Simulation summary

We ran DFT (PBEsol) on Zn2LaSi2 (P4/mmm, tetragonal) (cell parameters taken from Mg2LaSi2) and found that its computed bandgap is 0.00 eV.

We ran r2SCAN meta-GGA on Sc3Cu (Pm-3m, cubic) and found that its computed bandgap is 0.00 eV.